Calculated properties

Compound & Case & Method & Remark & ¹⁷O quadrupole coupling C_Q (eQV_zz/h) [MHz] \\
\hline
amorphous indium-gallium oxide (1:5 In:Ga) & O atom (bonded to 3 Ga; 3.36 Å from the defect) at an O vacancy holding one H (charge -1; as H on metal; the missing O was bonded to 1 In and 2 Ga; nearest metals In at 1.9 Å, Ga at 2.0 Å, Ga at 2.8 Å, Ga at 3.5 Å and Ga at 3.6 Å) & HSE06 on r2SCAN geometries & such values missed their lab check; a learned potential made the glass; it may ionize in a larger cell; metals trap two of the electrons, and in HSE06 such forms are almost never as stable as charge +1 & 5.30 \\